Simulation summary

* TlRb$_{3}$Cl$_{4}$ [I4/mmm]: rev-vdW-DF2 elastic constant C$_{13}$ 5.05 GPa, elastic constant C$_{33}$ 44.95 GPa, elastic constant C$_{44}$ 4.50 GPa, Voigt-Reuss-Hill Poisson ratio ν$_{VRH}$ 0.296, isotropic aggregate V$_{P}$ 2.897 km s⁻¹, transverse elastic wave velocity in the polycrystal 1.558 km s⁻¹
* Zr$_{2}$Pt$_{2}$GePb [R3m]: PBEsol elastic constant C$_{13}$ 98.85 GPa, elastic constant C$_{33}$ 237.2 GPa, elastic constant C$_{44}$ 56.84 GPa, Voigt-Reuss-Hill Poisson ratio ν$_{VRH}$ 0.316, isotropic aggregate V$_{P}$ 4.451 km s⁻¹, transverse elastic wave velocity in the polycrystal 2.307 km s⁻¹
* RuPdZn2 [P4/mmm]: PBEsol elastic constant C$_{13}$ 174.4 GPa, elastic constant C$_{33}$ 223.9 GPa, elastic constant C$_{44}$ 115.4 GPa, direction-averaged Drude plasma frequency 5.233 eV, intraband plasma frequency ω$_{p}$ (E ∥ ab) 5.455 eV, c-axis Drude plasma frequency 4.760 eV
* ZnCa$_{2}$O$_{3}$ [P-3m1]: PBEsol elastic constant C$_{13}$ 80.25 GPa, elastic constant C$_{33}$ 230.7 GPa, elastic constant C$_{44}$ 56.85 GPa, Voigt-Reuss-Hill Poisson ratio ν$_{VRH}$ 0.345, isotropic aggregate V$_{P}$ 6.628 km s⁻¹, transverse elastic wave velocity in the polycrystal 3.221 km s⁻¹
* ordered In$_{0.5}$Al$_{0.5}$Si [P4/mmm]: PBEsol elastic constant C$_{13}$ 56.72 GPa, elastic constant C$_{33}$ 55.70 GPa, elastic constant C$_{44}$ 6.50 GPa, Voigt-Reuss-Hill Poisson ratio ν$_{VRH}$ 0.430, isotropic aggregate V$_{P}$ 3.983 km s⁻¹, transverse elastic wave velocity in the polycrystal 1.391 km s⁻¹
* ordered CdS$_{0.2}$Se$_{0.8}$ [R3m]: PBEsol elastic constant C$_{13}$ 38.17 GPa, elastic constant C$_{33}$ 84.97 GPa, elastic constant C$_{44}$ 13.60 GPa, Voigt-Reuss-Hill Poisson ratio ν$_{VRH}$ 0.365, isotropic aggregate V$_{P}$ 3.681 km s⁻¹, transverse elastic wave velocity in the polycrystal 1.695 km s⁻¹
* ordered Sn$_{0.5}$Ge$_{0.5}$Se$_{2}$ [P-42c]: PBEsol elastic constant C$_{13}$ 23.95 GPa, elastic constant C$_{33}$ 34.78 GPa, elastic constant C$_{44}$ 18.47 GPa, Voigt-Reuss-Hill Poisson ratio ν$_{VRH}$ 0.318, isotropic aggregate V$_{P}$ 2.588 km s⁻¹, transverse elastic wave velocity in the polycrystal 1.337 km s⁻¹
* Zn$_{2}$AuLa [R3m]: PBEsol elastic constant C$_{13}$ 61.63 GPa, elastic constant C$_{33}$ 83.01 GPa, elastic constant C$_{44}$ 17.75 GPa, direction-averaged Drude plasma frequency 4.494 eV, intraband plasma frequency ω$_{p}$ (E ∥ ab) 5.128 eV, c-axis Drude plasma frequency 2.828 eV
* Ir$_{2}$RhSc [P4/mmm]: HSE06 elastic constant C$_{13}$ 199.3 GPa, elastic constant C$_{33}$ 348.9 GPa, elastic constant C$_{44}$ 172.5 GPa, Voigt-Reuss-Hill Poisson ratio ν$_{VRH}$ 0.280, isotropic aggregate V$_{P}$ 5.321 km s⁻¹, transverse elastic wave velocity in the polycrystal 2.942 km s⁻¹
* ScRhPt2 [P4/mmm]: optB88-vdW elastic constant C$_{13}$ 153.2 GPa, elastic constant C$_{33}$ 300.8 GPa, elastic constant C$_{44}$ 125.0 GPa, Voigt-Reuss-Hill Poisson ratio ν$_{VRH}$ 0.286, isotropic aggregate V$_{P}$ 4.865 km s⁻¹, transverse elastic wave velocity in the polycrystal 2.662 km s⁻¹
* BSiPN$_{4}$ [R3]: optPBE-vdW elastic constant C$_{13}$ 103.2 GPa, elastic constant C$_{33}$ 348.3 GPa, elastic constant C$_{44}$ 35.42 GPa, Voigt-Reuss-Hill Poisson ratio ν$_{VRH}$ 0.314, isotropic aggregate V$_{P}$ 11.32 km s⁻¹, transverse elastic wave velocity in the polycrystal 5.894 km s⁻¹
* YKSSe [R3m]: PBEsol elastic constant C$_{13}$ 24.06 GPa, elastic constant C$_{33}$ 70.42 GPa, elastic constant C$_{44}$ 26.80 GPa, Voigt-Reuss-Hill Poisson ratio ν$_{VRH}$ 0.237, isotropic aggregate V$_{P}$ 4.618 km s⁻¹, transverse elastic wave velocity in the polycrystal 2.710 km s⁻¹
* AlAgZr [P-6m2]: SOGGA elastic constant C$_{13}$ 85.33 GPa, elastic constant C$_{33}$ 150.1 GPa, elastic constant C$_{44}$ 68.56 GPa, Voigt-Reuss-Hill Poisson ratio ν$_{VRH}$ 0.274, isotropic aggregate V$_{P}$ 5.448 km s⁻¹, transverse elastic wave velocity in the polycrystal 3.039 km s⁻¹
* Ta3MnS8 [R-3m]: rVV10 elastic constant C$_{13}$ 15.90 GPa, elastic constant C$_{33}$ 51.80 GPa, elastic constant C$_{44}$ 6.01 GPa, Γ-point frequency of the computational cell's topmost phonon branch 359.4 cm-1, maximum local spin moment 2.131 μ_B, excess enthalpy over a mechanical mixture of R-3m MnS$_{2}$ and R-3m TaS$_{2}$ 10.18 meV per atom
* AlB2-type scandium diboride: PBEsol elastic constant C$_{13}$ 78.45 GPa, elastic constant C$_{33}$ 378.3 GPa, elastic constant C$_{44}$ 196.5 GPa, Voigt-Reuss-Hill Poisson ratio ν$_{VRH}$ 0.122, isotropic aggregate V$_{P}$ 11.21 km s⁻¹, transverse elastic wave velocity in the polycrystal 7.357 km s⁻¹
* NiPd$_{5}$ [P4/mmm]: PBEsol elastic constant C$_{13}$ 180.7 GPa, elastic constant C$_{33}$ 245.4 GPa, elastic constant C$_{44}$ 100.8 GPa, maximum local spin moment 0.915 μ_B, Voigt-Reuss-Hill Poisson ratio ν$_{VRH}$ 0.352, isotropic aggregate V$_{P}$ 4.998 km s⁻¹